DFT results

La2LuNbO7 in Ama2 by PBEsol => mean atomic volume 14 Å³ per atom